DFT results

Calculations on ordered Hf₀.₂₅Ti₀.₇₅ (space group P4/mmm) with DFT-r2SCAN yield an electronic DOS in a window of about ±0.4 eV centered on the Fermi energy of 1.547 states/eV per atom.
Calculations on Cu₂NiO₄ (space group Imma) with DFT-PBEsol yield an atomic volume of 9.7 A^3/atom.
Calculations on YGaAl2N4 (space group P-42m) with DFT-PBE yield a theoretical widest gap in the density of states around EF of 1.741 eV and a theoretical gap between the highest occupied and lowest unoccupied levels of 1.741 eV.
With DFT-PBE, we obtain for silver antimony telluride (space group R3̄m) an electronic DOS in a window of about ±0.4 eV centered on the Fermi energy of 0.241 states/eV per atom.
Calculations on La substituting for Sr in SrIr2 (space group I41/amd) (under -1% of biaxial strain in the (001) plane, 12.5% La) with DFT-PBEsol yield an electronic DOS in a window of about ±0.4 eV centered on the Fermi energy of 0.891 states/eV per atom.
Calculations on a (112̄0)-oriented surface of Sc₂V (space group P6̄m2) (film 4.7 angstroms in thickness) with DFT-PBE yield an E_vac − EF of 2.76 eV.
With DFT-PBE, we obtain for a (110)-oriented film of boron phosphide (about 10 Å thick, with nitrogen in place of the outermost phosphorus) an E_vac − E_CBM of 4.05 eV.
With AM05, we obtain for a (010)-oriented surface of CrFeTe₂ (space group Imm2) (film 5.7 angstroms in thickness) an E_vac − EF of 4.47 eV.
Calculations on Fe₃Co₄ (space group I4mm) with DFT-PBE yield an electronic DOS in a window of about ±0.4 eV centered on the Fermi energy of 0.869 states/eV per atom, a spin polarisation in the vicinity of the Fermi level of -62.65 % and a maximum local spin moment of 2.698 μB.
Calculations on a neutral missing Sb atom (site 3 of 3) in BiSb₃Te₆ (space group Cm) (cell size N_atoms = 30) with PBE+rVV10L yield an electronic DOS in a window of about ±0.4 eV centered on the Fermi energy of 0.232 states/eV per atom.
With DFT-PBEsol, we obtain for Zn substituting for Sc in ScAl3O6 (space group R3) (1 in 4) a net spin magnetic moment per cell of 1 μB and a maximum local spin moment of 0.098 μB.
With SCAN, we obtain for a neutral Hf vacancy (site 2 of 2) in Hf3ZrO8 (space group Amm2) (24-atom cell, from the pure elements) (remark: doubtful: it includes the strain energy of another functional's geometry) a ΔEf of 18.85 eV.
With DFT-PBEsol, we obtain for a (100)-oriented surface of ordered Mg₀.₂₅Zn₀.₇₅O (space group Imm2) (film 5.2 angstroms in thickness) a γ_surf of 1.20 J/m^2.
Calculations on SiCO₄ (space group Cc) with PBE+D3 yield a conduction-band effective mass of 0.58 m_0.
With DFT-PBE, we obtain for TiCo₂Be (space group Fm3̄m) (remark: doubtful) an electronic DOS in a window of about ±0.2 eV centered on the Fermi energy of 0.173 states/eV per atom.
Calculations on AgCuAl (space group I4mm) with EAM (force field) yield an elastic tensor component C11 of 81.56 GPa, an elastic tensor component C12 of 103.2 GPa, an elastic tensor component C13 of 94.02 GPa, an elastic tensor component C33 of 147.4 GPa and an elastic tensor component C44 of 37.00 GPa.
With DFT-PBEsol, we obtain for a (112̄0)-oriented surface of AuAgI₂ (space group R3m) (film 6.8 angstroms in thickness) (remark: doubtful: the cells may differ in a second way, such as a distortion that only some of them made, so their differences needn't come from the stated change) an E_vac − E_CBM of 3.87 eV.
With DFT-PBEsol, we obtain for a (001)-oriented surface of WMo₂ (space group Fmmm) (film 13.4 angstroms in thickness) an electronic DOS in a window of about ±0.2 eV centered on the Fermi energy of 0.758 states/eV per atom.
With DFT-r2SCAN, we obtain for the (001) surface of MnP-type NiSi (space group Pnma) (5.6 Å film) an E_vac − EF of 4.35 eV. In the lab, NiSi (Pnma) shows a work function of 4.84 eV (approximate value).
Calculations on W-site Cr (site 1 of 2) in ordered Mo₀.₅W₀.₅N (space group P3m1) (on 1 of 8 sublattice sites) with DFT-PBEsol (remark: doubtful) yield a substitution energy of -0.48 eV.
With PBE+D3(BJ), we obtain for a 2D sheet of MoSeTe (space group P3̄m1) (1L) a reciprocal of the direction-averaged inverse hole effective mass of 0.868 m_0.
Calculations on a (110)-oriented film of potassium fluoride (about 11 Å thick, with sodium in place of the outermost potassium) with DFT-HSE06 yield an E_vac − E_CBM of 1.32 eV.
Calculations on GeSb₂Se₂Te₂ (space group R3̄m) with PET-OMAD-S (machine-learned potential) yield a ΔEf of -0.07 eV/atom.
Calculations on a (001)-oriented surface of epsilon-cobalt monosilicide (film 11.0 angstroms in thickness) with DFT-PBEsol yield an E_vac − EF of 4.58 eV. In the lab, CoSi (P213) shows a work function of 4.87 eV (polycrystal).